Computed values

| Crystal | Space group | System | Theory | Remark | Result |
|---|---|---|---|---|---|
| the transition state in the aqueous oxidation of the Ge-H bond of Ge(SiH3)2(OH)-H (a cluster model of SiGe) by peracetic acid | - | 3 further explicit waters, etchant at 1 mol/L, one-step oxidation; at this point: Ge-O forms, H-O forms, Ge-H breaks, O-O breaks and 2 H transfers | B3LYP-D4/C-PCM | - | Ge-H bond distance (bond to the leaving group) 1.636 Å; imaginary frequency (absolute value) 788 cm-1; length of the forming Ge–O bond 2.997 Å; angle between the incoming and leaving groups at the reaction center 7 ° |
| amorphous In-Ga-Zn oxide (In:Ga:Zn = 2:1:1) | - | Zn atom (neighbours O at 1.96, 2.00, 2.07, 2.14 and 2.15 Å; nearest metal In at 2.96 Å; 2.23 Å from the defect) at an O vacancy (charge +2; the missing O was bonded to 2 In, 1 Ga and 1 Zn; nearest metals Zn at 2.2 Å, Ga at 2.4 Å, In at 2.4 Å, In at 2.6 Å and Zn at 3.5 Å) | HSE06 ΔSCF on r²SCAN geometries | not checked against measurements; a learned potential made the glass; without the cell's charged background, about 0.2 eV higher per unit of positive charge | EB(Zn 2p) − ⟨EB(Zn 2p, defect-free film)⟩ 0.26 eV |
| unsupported 8-cation-layer HfO2 (112) slab cleaved from the tetragonal P42/nmc phase | - | Miller indices refer to a 3.6 × 3.6 × 5.2 Å cell, 1 O per 36 Å² cell on each surface replaced by 2 F each | r²SCAN+rVV10 | not checked against measurements; it may have no barrier to the lower form; only metastable; the k-mesh can miss a band edge | average bulk-based EA of the two surfaces 3.95 eV |
| β-Ga2O3 | - | lithium–hydrogen complex (Li_Ga–H_i), ground-state structure at each charge state q | DFT-HSE06 | the supercell may bias an open shell's anisotropy; not checked against measurements | Fermi level above EV at which the stable charge state changes between +1 and 0, for a hydrostatic volume change of -1.5% 1.039 eV; Fermi level above EV at which the stable charge state changes between +1 and 0, for a hydrostatic volume change of +1.5% 1.090 eV; CTL (+1/0) referenced to the valence band edge, -2% in-plane biaxial strain on (001) 0.958 eV; CTL (+1/0) referenced to the valence band edge, +2% in-plane biaxial strain on (001) 1.096 eV; (+1/0) charge transition level above the VBM at -1% strain under uniaxial stress along [100] 1.028 eV; (+1/0) charge transition level above the VBM at +1% strain under uniaxial stress along [100] 1.102 eV |
| CaPd2Ge2 | #139 | at the r2SCAN equilibrium geometry | LAK | - | areal ballistic conductance for transport normal to the (001) plane 0.637 ×10¹⁵ S/m²; areal ballistic conductance for transport normal to the (100) plane 0.671 ×10¹⁵ S/m²; areal ballistic conductance for transport normal to the (110) plane 0.659 ×10¹⁵ S/m²; areal ballistic conductance for transport normal to the (101) plane 0.678 ×10¹⁵ S/m²; areal ballistic conductance for transport normal to the (111) plane 0.673 ×10¹⁵ S/m² |
| isolated system of one neutral potassium atom and one neutral tungsten atom | - | lowest electronic state found, interaction energy divided by the bare nuclear Coulomb repulsion | scalar-relativistic r²SCAN | not checked against measurements; lacks spin-orbit coupling, which matters here | screening function at an interatomic distance of 2.8 Å -9.38e-05 |
| bare Ir(111) surface | - | Si atom (bonded to 2 F, and to 2 Ir of the surface) of intact adsorbed SiF2, surface coverage 0.98 nm⁻² | RPBE ΔSCF on r²SCAN+rVV10 geometries | its lab check passed, but had no case like this | Si 2p3/2 BE (vs. EF, one-point calibration to experiment) 100.58 eV |
| bare (100)-oriented Ge surface reconstructed into a p(2×2) pattern of tilted dimers | - | reaction GeH4 → GeH3* + H*, surface cell area 1.28 nm² | r²SCAN+rVV10 | this method missed its lab check on barriers; a lower path may exist | ΔE‡ (from the adsorbed state) 0.63 eV; ETS − E(separated reactants) 0.23 eV |
| an N vacancy near the interface of Si3N4 on the polar faces of GaN | - | 5.5 Å into the amorphous Si3N4 from interface 1, the Ga face, (0001), of GaN against Si3N4, at a site bonded to 3 Si | HISS | one site in one model; shallow levels aren't counted; includes a wider rearrangement of the stack; the defect moves or rebonds away from this site | most stable defect charge state with the Fermi energy at the valence-band maximum of GaN 1 e; charge state with the lowest formation energy for EF at the CBM of GaN -1 e |
| SiH3(NMe2) adsorbed on α-quartz SiO2(0001) with 9.7 geminal silanols per nm² | - | molecularly adsorbed at 0.70 per nm² | RPA+rSE@PBEsol//r²SCAN+rVV10 | not checked against measurements | adsorption energy (negative if bound) -0.53 eV |
| gaseous Sc(NH2)2⁺ | - | cation of: diamidoscandium | ωB97M-V//ωB97X-D3(BJ) | - | spin multiplicity of the ground state 1 |
| BN | #216 | CTB on (111), rotation twin, stretched 3% perpendicular to the twin plane, work against the corresponding constant stress counted | DFT-r2SCAN | not checked against measurements | fault energy per unit area 45.7 mJ/m² |